Within r2SCAN, the (11-26) surface of Fe3CoGa (R-3m, No. 166) is found to have a work function of 4.2 eV. The (112) surface of LaNiAl6 (P4/mmm, No. 123) (no spin) was studied in r2SCAN, where its work function equals 4.3 eV.